Computed values

Compound & Symmetry & Case & Functional & Remark & Isotropic ²⁵Mg hyperfine coupling a [MHz] & Axial ²⁵Mg hyperfine coupling b (A∥ = a + 2b) [MHz] \\
\hline
MgO (magnesium oxide) & Fm-3m & Hg substitutional on Mg, charge +1, spin 1/2, about D4h symmetry, nucleus: Mg with 6 O at 1.99 to 2.12 Å, 4.28 Å from the atom with the most spin, mean of 2 alike & PBEsol on HSE06 geometries & the isotropic part lacks core polarization & 0.35 & 0.00 \\
bixbyite In2O3 & Ia-3 & Mg on In's site next to N on O's site, charge +1, spin 1/2, on the In site with 6 O at a mean 2.19 Å, about C1 symmetry, nucleus: Mg with 5 O at 2.02 to 2.12 Å and 1 N at 2.34 Å, part of the defect, 2.34 Å from the atom with the most spin & r²SCAN on HSE06 geometries & the isotropic part lacks core polarization & 4.09 & -0.27 \\
α-alumina & R-3c & Ga–Mg complex (Ga_Al–Mg_Al), charge 0, spin 1/2, about C1 symmetry, nucleus: Mg with 6 O at 1.94 to 2.07 Å, part of the defect, 2.02 Å from the atom with the most spin & r²SCAN on HSE06 geometries & the isotropic part lacks core polarization & 2.00 & -0.25 \\
alpha-gallium nitride & - & Mg–Zn complex (Mg_Ga–Zn_Ga), charge -1, spin 1/2, about C1 symmetry, nucleus: Mg with 4 N at 2.01 to 2.10 Å, part of the defect, 2.1 Å from the atom with the most spin & PBEsol on HSE06 geometries & the isotropic part lacks core polarization & 1.75 & -0.75 \\
4H-SiC & P63mc & Mg on Si's site next to P on Si's site, 4H polytype, charge +1, spin 1, on the quasi-cubic site of Si and the quasi-cubic site of Si, about C1 symmetry, nucleus: Mg with 4 C at 2.08 to 2.15 Å, part of the defect, 2.15 Å from the atom with the most spin & r²SCAN on HSE06 geometries & the isotropic part lacks core polarization & 4.26 & 1.61 \\